Simulation summary

MgGa2Ge [P4/mmm] was studied in PBEsol, where its K0 equals 60 GPa.